CuZnTe2 (P3m1) / DFT-r2SCAN / DOS near E$_{F}$ (about ±0.2 eV) 0.479 states/eV per atom / average band velocity magnitude at E$_{F}$ 4.747 10⁵ m/s
W$_{4}$AlSe$_{8}$ (No. 216), (0 0 1) facet, 5.1 Å film / DFT-HSE06 / DOS near E$_{F}$ (about ±0.2 eV) 0.369 states/eV per atom
Mg$_{2}$La$_{3}$In (No. 123) / MS1 / DOS near E$_{F}$ (about ±0.2 eV) 1.149 states/eV per atom
Ti$_{3}$Ru$_{2}$Sn$_{3}$ (No. 189), (10$\bar{1}$0) facet, 12.6 Å film / DFT-HSE06 / DOS near E$_{F}$ (about ±0.2 eV) 0.489 states/eV per atom
TaV$_{3}$Te$_{8}$ (No. 166), atomically thin sheet, 2 layers / r²SCAN+D3(BJ) / DOS near E$_{F}$ (about ±0.2 eV) 0.407 states/eV per atom / spin polarization near E$_{F}$ 50.91 % / largest local magnetic moment (spin contribution) 1.752 μB
TiCo$_{3}$ (No. 194), (0001) facet, 10.3 Å film / DFT-r2SCAN (remark: doubtful) / DOS near E$_{F}$ (about ±0.2 eV) 0.821 states/eV per atom / spin polarization near E$_{F}$ -72.51 % / largest local magnetic moment (spin contribution) 1.579 μB
CoAl6Ge2 (P-62m) / DFT (LDA) / DOS near E$_{F}$ (about ±0.2 eV) 0.232 states/eV per atom
PdPt2NiGe2 (P3m1), (11-20) surface, 8.0 Å film / DFT-PBEsol / DOS near E$_{F}$ (about ±0.2 eV) 0.609 states/eV per atom
CoAuCuSn$_{3}$ (No. 164), (10$\bar{1}$0) facet, 10.6 Å film / r²SCAN+rVV10 / DOS near E$_{F}$ (about ±0.2 eV) 0.575 states/eV per atom
Au$_{5}$BiS$_{4}$ (No. 2), (1 0 0) facet, 4.0 Å film / DFT-PBEsol / DOS near E$_{F}$ (about ±0.2 eV) 0.322 states/eV per atom
SrAu$_{3}$ (No. 166), (11$\bar{2}$0) facet, 4.7 Å film / DFT-r2SCAN / DOS near E$_{F}$ (about ±0.2 eV) 0.264 states/eV per atom
FeCoPt2 (Cm) / DFT-HSE06 / DOS near E$_{F}$ (about ±0.2 eV) 0.359 states/eV per atom / spin polarization near E$_{F}$ -36.67 % / largest local magnetic moment (spin contribution) 3.475 μB
La$_{2}$Pd$_{6}$P (No. 166), (0001) facet, 11.3 Å film / optB88-vdW / DOS near E$_{F}$ (about ±0.2 eV) 0.389 states/eV per atom
Nb$_{4}$WMo$_{5}$ (No. 123), (1 1 0) facet, 4.5 Å film / DFT (LDA) (remark: doubtful) / DOS near E$_{F}$ (about ±0.2 eV) 1.498 states/eV per atom
CaRhZn (No. 62), (0 1 0) facet, 4.4 Å film / DFT-r2SCAN / DOS near E$_{F}$ (about ±0.2 eV) 0.413 states/eV per atom
CuFeSb, (11$\bar{2}$0) surface slab, about 8 Å thick, with Au for the outermost Cu / DFT-HSE06 / DOS near E$_{F}$ (about ±0.2 eV) 0.305 states/eV per atom / spin polarization near E$_{F}$ 15.24 % / largest local magnetic moment (spin contribution) 3.167 μB
Zr$_{2}$NiAsP (No. 194) / r²SCAN+rVV10 / DOS near E$_{F}$ (about ±0.2 eV) 0.185 states/eV per atom
Ni$_{2}$ZrGe$_{2}$ (No. 129), (1 0 0) facet, 5.7 Å film / r²SCAN+rVV10 / DOS near E$_{F}$ (about ±0.2 eV) 0.706 states/eV per atom
BaPdAs (No. 187), (11$\bar{2}$0) facet, 8.6 Å film / DFT-HSE06 / DOS near E$_{F}$ (about ±0.2 eV) 0.354 states/eV per atom
Ag$_{2}$Cu$_{5}$ (No. 139), (1 0 0) facet, 5.5 Å film / DFT-r2SCAN / DOS near E$_{F}$ (about ±0.2 eV) 0.314 states/eV per atom
HfTaSe (No. 129), atomically thin sheet, 3 layers / r²SCAN+D3(BJ) / DOS near E$_{F}$ (about ±0.2 eV) 0.559 states/eV per atom
MnAgAl$_{2}$ (No. 123), (1 1 0) facet, 9.8 Å film / WC (remark: doubtful) / DOS near E$_{F}$ (about ±0.2 eV) 0.478 states/eV per atom / spin polarization near E$_{F}$ -15.36 %
BaSn3 (P63/mmc) / DFT-PBEsol (remark: doubtful) / DOS near E$_{F}$ (about ±0.2 eV) 0.447 states/eV per atom
Sc$_{8}$Te (No. 189), (10$\bar{1}$0) facet, 21.7 Å film / DFT (LDA) / DOS near E$_{F}$ (about ±0.2 eV) 1.410 states/eV per atom
Ta$_{8}$Ru (No. 139), (1 1 0) facet, 13.8 Å film / MS-B86bl / DOS near E$_{F}$ (about ±0.2 eV) 1.022 states/eV per atom
SrRhGa (No. 129), (1 0 1) facet, 7.5 Å film / r²SCAN+SOC / DOS near E$_{F}$ (about ±0.2 eV) 0.668 states/eV per atom
FeCo$_{5}$ (No. 164), (10$\bar{1}$0) facet, 6.8 Å film / HSE12s (remark: doubtful: the cells may differ in a second way, such as a distortion that only some of them made, so their differences needn't come from the stated change) / DOS near E$_{F}$ (about ±0.2 eV) 0.259 states/eV per atom / spin polarization near E$_{F}$ -17.00 % / largest local magnetic moment (spin contribution) 3.373 μB
CaPt2GeSi (P4/nmm) / vdW-DF3-opt2 / DOS near E$_{F}$ (about ±0.2 eV) 0.456 states/eV per atom
Ti$_{2}$Pd$_{2}$Ag, (100) surface slab, about 15 Å thick (on the ordered crystal's own axes) / DFT-HSE06 (remark: doubtful: the cells may be in different spin or electronic states, so their differences needn't come from the stated change) / DOS near E$_{F}$ (about ±0.2 eV) 0.646 states/eV per atom
LaPd$_{5}$Al$_{2}$ (No. 139), (1 0 0) facet, 6.2 Å film / DFT-r2SCAN (remark: doubtful) / DOS near E$_{F}$ (about ±0.2 eV) 0.330 states/eV per atom
VWAl (No. 156) / DFT-PBEsol / DOS near E$_{F}$ (about ±0.2 eV) 0.474 states/eV per atom / average band velocity magnitude at E$_{F}$ 3.847 10⁵ m/s / G$_{VRH}$ 90.34 GPa / E$_{Hill}$ 236.7 GPa / elastic stiffness constant C$_{11}$ 361.7 GPa / elastic stiffness constant C$_{12}$ 155.9 GPa
BaNiGe, (001) film, about 8 Å thick (on the ordered crystal's own axes), with Si for the outermost Ge / DFT-HSE06 / DOS near E$_{F}$ (about ±0.2 eV) 0.423 states/eV per atom